{"compound": "clean (001)-oriented monoclinic HfO₂ surface", "system": "surface Hf atom (bonded to 6 O, and to C of the adsorbate; 1.1 Å below the adsorbate-free surface's top heavy atom) beside reacted AlMe2(OiPr) (split into C4H10AlO (on Hf and O) and CH3 (on Hf)), at a coverage of 0.95/nm²", "method": "HSE06 ΔSCF on r2SCAN+rVV10 geometries", "remark": "its lab check passed, but had no case like this; the surface is metastable, as it has a lower form; its calibration, in a metal, may not carry over; other products may be lower; less sure for a transition metal in a compound", "E_B(Hf 4f7/2) (adsorbate-free surface E_vac = 0, calibrated to one experimental line) [eV]": 21.99}
{"compound": "amorphous Si₃N₄ surface with F and NH densities of 4.3 and 4.3 nm⁻², respectively", "system": "Hf atom (bonded to 4 Cl, and to N of the surface) of intact adsorbed HfCl4, at a coverage of 0.86/nm²", "method": "PBEsol ΔSCF on r2SCAN+rVV10 geometries", "remark": "its lab check passed, but had no case like this; one small patch, and a learned potential made the glass; the surface is metastable, as it has a lower form; its calibration, in a metal, may not carry over; less sure for a transition metal in a compound", "E_B(Hf 4f7/2) (adsorbate-free surface E_vac = 0, calibrated to one experimental line) [eV]": 21.89}